Computed values

YLaS2 (R-3m)
functional: r²SCAN
unscreened plasma energy of free electrons: 5.58 eV
least unscreened plasma energy over polarisations: 5.52 eV
lowest plasmon: 2.97 eV
width of clear window above plasmon: 0.00 eV
plasmonic quality −ε1/ε2 at 633 nm: 1.8
sunlight absorbed by an opaque piece: 31 %

RhMgGe2 (Cmcm)
functional: r²SCAN
unscreened plasma energy of free electrons: 4.32 eV
least unscreened plasma energy over polarisations: 3.74 eV
lowest plasmon: 17.85 eV
sunlight absorbed by an opaque piece: 44 %
daylight through a 10 nm film: 22 %
width of hyperbolic range: 0.00 eV

CuPd6Ba2Ge (C2/m)
functional: r²SCAN
unscreened plasma energy of free electrons: 3.27 eV
least unscreened plasma energy over polarisations: 2.89 eV
sunlight absorbed by an opaque piece: 48 %
daylight through a 10 nm film: 24 %
width of hyperbolic range: 0.00 eV
mean interband ε2 from 800 to 2500 nm: 19

PtIrGe6S2 (P-1)
functional: r²SCAN
unscreened plasma energy of free electrons: 2.99 eV
least unscreened plasma energy over polarisations: 2.12 eV
lowest plasmon: 18.77 eV
sunlight absorbed by an opaque piece: 54 %
daylight through a 10 nm film: 21 %
width of hyperbolic range: 0.00 eV